First-principles data

compound	space group	case	functional	remark	static relative permittivity	experimental value
AlCd₂NaS₄	I4̄2m, tetragonal	on the lattice of AgCd2AlS4	r2SCAN meta-GGA	-	7	-
CCuNS	P6₃mc, hexagonal	-	r2SCAN meta-GGA	-	5	-
Au₃NbS₃Te	R3m, rhombohedral	-	DFT (PBEsol)	doubtful	9	-
LiSrP	P-6m2	-	DFT (PBEsol)	doubtful	21	-
CsH₂PtRb	R3m, rhombohedral	-	r2SCAN meta-GGA	-	6	-
GaInSSe₂	Cc, monoclinic	-	DFT (PBEsol)	-	9	-
BrClCs₂I₂Mg	Immm, orthorhombic	-	DFT-LDA	-	7	-
CsClF	I4/mmm	-	r2SCAN meta-GGA	-	9	-
AcBr₂I	Cmcm, orthorhombic	-	r2SCAN meta-GGA	-	10	-
BGaP₂	P3m1, trigonal	-	DFT (PBEsol)	doubtful	11	-
two-layer pseudowollastonite (CaSiO3)	C2/c	-	r2SCAN meta-GGA	-	9	static permittivity 6.82 (α, ceramic, at microwave frequency)
Sr2H2BrI	P4mm	-	DFT-LDA	-	9	-
CdMg₄S₆Zn	C2/m, monoclinic	at 15 GPa	DFT (PBEsol)	-	14	-
AlBiO₂S	P4mm, tetragonal	-	r2SCAN meta-GGA	-	28	-
CaCl₈SrZn₂	I4̄, tetragonal	+5.4% shear strain between [001] and [110]	r2SCAN meta-GGA	-	9	-
silicon(IV) oxide	P2₁/c, monoclinic	+1.5% biaxial strain in the (100) plane	r2SCAN meta-GGA	-	4	unstrained SiO2 (amorphous, silica glass): static permittivity 3.8 (298 K)
InAl3Sb4	I-42m	-1% biaxial strain in the (100) plane	r2SCAN meta-GGA	-	13	-
BrCs₃F₂	P3̄m1, trigonal	-	r2SCAN meta-GGA	-	8	-
BBaO₃	P1, triclinic	-	r2SCAN meta-GGA	-	8	-
LaTe2	C2/m	-0.75% uniaxial strain along [100]	DFT (PBEsol)	doubtful	27	-
Ba₃In₂O₆	I4/mmm, tetragonal	+2% uniaxial strain along [110]	r2SCAN meta-GGA	-	24	-
scandium trichloride	Pm3̄m, cubic	-	r2SCAN meta-GGA	-	18	-
HfN₆Na₂Zr₃	Cm, monoclinic	-	DFT (PBEsol)	-	35	-
AgCuAl2Te4	I-4	+1% biaxial strain in the (100) plane	r2SCAN meta-GGA	-	10	-
CaLaNbO₆Zn	P1, triclinic	-	r2SCAN meta-GGA	-	61	-
LuO₄Sb	P2₁/c, monoclinic	-	r2SCAN meta-GGA	-	15	-
AcNa₂Se₄Y	P2/m, monoclinic	-	DFT (PBEsol)	-	15	-
Fr2RbH3	I4/mmm	-1% biaxial strain in the (100) plane	r2SCAN meta-GGA	-	10	-
rock-salt magnesium selenide	-	-	r2SCAN meta-GGA	-	17	-
AlGaS₂Se	Cm, monoclinic	-0.5% biaxial strain in the (100) plane	SG4	-	10	-
Mg2Sn2Se3Te	Cm	-1% biaxial strain in the (100) plane	DFT (PBEsol)	doubtful	70	-
As₂BrIZn₄	I4̄, tetragonal	-0.8% biaxial strain in the (100) plane	DFT (PBEsol)	doubtful	14	-